{"formula": "SrSn2Te3", "sg": "Immm", "case": "(010) surface, 9.6 Å film", "xc": "DFT-r2SCAN", "EA [eV]": 3.40}
{"formula": "ordered Sc0.625Al0.375N", "sg": "P4mm", "case": "Vac_Sc[0] (site 3 of 4), 32-atom supercell, referenced to the pure elements", "xc": "SevenNet-l3i5 (machine-learned potential)", "energy of formation [eV]": 8.23}
{"formula": "Ca2AlGeAs", "sg": "P-1", "case": "Vac_As[0], 30 atoms/cell", "xc": "DFT-HSE06", "calculated width of the largest electronic gap close to EF [eV]": 0.205, "calculated E_LUMO − E_HOMO [eV]": 0.000}
{"formula": "SrMg4", "sg": "I4/m", "case": "(110) surface, 20.3 Å film", "xc": "r2SCAN+SOC", "density of states within about 0.2 eV of the Fermi energy [states/eV per atom]": 0.596}
{"formula": "Ag2HgSnS2Te2", "sg": "Fmm2", "case": "Au_Ag, on 1 of 8 sublattice sites", "xc": "MACE-MPA-0+D3(BJ) (machine-learned potential)", "remark": "doubtful: it relaxed to a cell whose proportions differ from the given one's by over 8%", "energy of substitution [eV]": 0.27}
{"formula": "YB6", "sg": "Pm-3m", "case": "(110) surface, 11.5 Å film", "xc": "DFT (LDA)", "density of states within about 0.2 eV of the Fermi energy [states/eV per atom]": 0.187}
{"formula": "1T-zirconium disulfide", "xc": "rVV10", "cell volume per atom [Å³ per atom]": 23.1}
{"formula": "Sc6SnSe5", "sg": "C2/m", "case": "Ta_Sc (site 1 of 2), on 1 of 24 sublattice sites", "xc": "HSEsol", "density of states within about 0.4 eV of the Fermi energy [states/eV per atom]": 0.401}
{"formula": "CsAgBr2(100) slab", "sg": "P4/nmm", "case": "10.4-Å-thick slab", "xc": "DFT (LDA)", "remark": "doubtful: it includes the strain energy of another functional's geometry", "specific surface energy [J m-2]": 0.23}
{"formula": "ordered Al0.25Ga0.75Te0.125S0.625Se0.25", "sg": "Cm", "xc": "PET-OMAD-S+D3(BJ) (machine-learned potential)", "G_VRH [GPa]": 21.51, "Hill-averaged Young's modulus [GPa]": 54.26, "highest Gamma-point phonon wavenumber of the calculated cell [cm^-1]": 427.2, "energy of mixing ΔE_mix (reference states: AlGa3Te3Se and AlGa3S3Se, both in space group P3m1) [meV/atom]": 15.90, "Voigt-Reuss-Hill Poisson ratio ν_VRH": 0.261}
{"formula": "NaBa2Ta3O9", "sg": "P-3m1", "case": "N substituting for O (4-fold site), 1 in 18", "xc": "DFT-PBEsol", "energy of substitution [eV]": 2.52}
{"formula": "Cs2NaCeCl6", "sg": "Fm-3m", "case": "Ba substituting for Cs, 1 in 8", "xc": "DFT-r2SCAN", "energy of substitution [eV]": 0.32}
{"formula": "Ti2RuNiSb2(110) slab", "sg": "I-42d", "case": "4.2-Å-thick slab", "xc": "DFT-r2SCAN", "specific surface energy [J m-2]": 1.60}
{"formula": "HfZrSnN", "sg": "P-6m2", "case": "Sn_Zr[0], 32 atoms/cell", "xc": "DFT-r2SCAN", "density of states within about 0.4 eV of the Fermi energy [states/eV per atom]": 0.414}
{"formula": "Pd6Ga8Al(0001) slab", "sg": "R-3", "case": "10.3-Å-thick slab", "xc": "HISS", "vacuum work function [eV]": 4.41}
{"formula": "Sc3AuAl2", "sg": "P4/mmm", "case": "(110) surface, 9.6 Å film", "xc": "AM05", "density of states within about 0.2 eV of the Fermi energy [states/eV per atom]": 0.892}
{"formula": "PtIn2(101) slab", "sg": "I4/mcm", "case": "10.6-Å-thick slab", "xc": "DFT-PBEsol", "specific surface energy [J m-2]": 0.91}
{"formula": "Hf3Zr7Ga3Sb3", "sg": "P-62m", "case": "neutral Zr-on-Hf antisite, 32-atom cell", "xc": "DFT-r2SCAN", "density of states within about 0.4 eV of the Fermi energy [states/eV per atom]": 0.550}
{"formula": "Ba4Ca5Se3Te6", "sg": "C2", "xc": "DFT-r2SCAN", "hole effective mass (harmonic mean over directions) [m₀]": 0.441, "energy of mixing ΔE_mix (reference states: Ca3SeTe2 and Ba3SeTe2, both in space group P-3m1) [meV/atom]": 53.08}
{"formula": "MgRh2BiO6", "sg": "R3", "case": "Rh_Bi[0], 40-atom supercell, referenced to the pure elements", "xc": "SCAN", "remark": "doubtful: it includes the strain energy of another functional's geometry", "energy of formation [eV]": 0.65}
{"formula": "SbSeCl", "case": "I substituting for Cl in a sheet, 1 in 12", "xc": "PET-MAD-S 1.6 (machine-learned potential)", "energy of substitution [eV]": 0.51}
{"formula": "Ba2RuO2Se2(010) slab", "sg": "C2/m", "case": "8.0-Å-thick slab", "xc": "DFT-HSE06", "calculated E_gap [eV]": 0.95}
{"formula": "BaAl2Se2Te2", "sg": "Cccm", "xc": "DFT (LDA)", "remark": "doubtful: it includes the strain energy of another functional's geometry", "heat of formation [eV per atom]": -1.05}
{"formula": "GaTaO4", "sg": "Pnc2", "case": "(110) surface, 8.5 Å film", "xc": "DFT-r2SCAN", "ionisation energy [eV]": 8.66}